We ran PBEsol ΔSCF on r²SCAN+rVV10 geometries on a Ti atom (in Cl3Ti; bonded to 3 Cl, and to 3 O of the surface) of the adsorbed product of the step O-H* + TiCl4 → O-TiCl3* + HCl on hydroxylated MgO(111) substrate with 13.1 × 10¹⁴ bridging OH groups/cm² (surface coverage 1.09 nm⁻²) (remark: its lab check passed, but had no case like this; its calibration, in a metal, may not carry over; the product may have lower forms; less sure, as electrons probably drifted into a level that the hole pulls down; less sure for a transition metal in a compound) and found that its Ti 2p3/2 binding energy (referenced to the vacuum level of the adsorbate-free surface, calibrated to one measured line) is 459.99 eV.

When a surface Ti atom (bonded to 5 O, and to Cl of the adsorbate; 1.6 Å below the adsorbate-free surface's top heavy atom) beside intact adsorbed MoO2Cl2 on hydroxylated anatase TiO2(001), with 4.7 terminal OH per nm² (coverage 0.78 per nm²) is calculated with HSE06 ΔSCF on r²SCAN+rVV10 geometries (remark: its lab check passed, but had no case like this; the real surface's full reconstruction is left out; its calibration, in a metal, may not carry over; less sure for a transition metal in a compound), the Ti 2p3/2 binding energy (referenced to the vacuum level of the adsorbate-free surface, calibrated to one measured line) is 463.72 eV.

We ran RPBE ΔSCF on r²SCAN+rVV10 geometries on a surface Ti atom (bonded to 5 N, and to C of the adsorbate; 0.1 Å below the adsorbate-free surface's top heavy atom; one of 2 alike) beside intact adsorbed CF on bare, unpassivated (100) TiN (surface coverage 0.86 nm⁻²) (remark: its lab check passed, but had no case like this; its calibration, in a metal, may not carry over; at best metastable, as a reacted form is lower) and found that its binding energy of the Ti 2p3/2 photoemission line (zero at the Fermi level, calibrated using one measured line) is 454.82 eV.

We ran PBEsol ΔSCF on r²SCAN+rVV10 geometries on a surface Ti atom (bonded to H and 8 Si, and to C and Zn of the adsorbate; 0.1 Å above the adsorbate-free surface's top heavy atom; one of 2 alike) beside intact adsorbed ZnMe2 on bare C54-phase TiSi$_2$(001) (surface coverage 0.64 nm⁻²) (remark: its lab check passed, but had no case like this; the thin slab distorts; the surface is metastable, as it has a lower form; its calibration, in a metal, may not carry over) and found that its binding energy of the Ti 2p3/2 photoemission line (zero at the Fermi level, calibrated using one measured line) is 454.04 eV.

We ran r²SCAN ΔSCF on a Ti atom (bonded to 3 N at 2.04 to 2.13 Å, 1 O at 2.25 Å and 1 Si at 2.57 Å; bonded to the added Si; in the electrode's outer plane that the polarization points towards) at Si on Zr's site (2.1 Å into the orthorhombic Hf0.5Zr0.5O2 from the electrode's outer plane that the polarization points towards) in a stack of orthorhombic Hf0.5Zr0.5O2 between TiN(111) electrodes (remark: atoms' shifts narrowly missed their lab check; one small model of the interface; includes a wider rearrangement of the stack; atoms move off their sites; the stack's own moments are left out) and found that its Ti 2p3/2 CEBE (zero at E$_F$, scale calibrated to one measured line) is 454.51 eV and its Ti 2p core-level shift relative to the mean binding energy inside the defect-free electrode is -0.61 eV.

We ran LAK ΔSCF on r²SCAN geometries on a Ti atom (bonded to 1 H at 1.95 Å, 3 N at 2.03 to 2.10 Å and 1 O at 2.21 Å; bonded to the added H; in the electrode's outer plane) at interstitial H (0.9 Å outside the electrode's outer plane) in a stack of monoclinic HfO$_2$(001) slab contacted on both sides by TiN(111) (remark: atoms' shifts narrowly missed their lab check; one small model of the interface) and found that its Ti 2p3/2 CEBE (zero at E$_F$, scale calibrated to one measured line) is 454.56 eV and its Ti 2p core-level shift relative to the mean binding energy inside the defect-free electrode is -0.52 eV.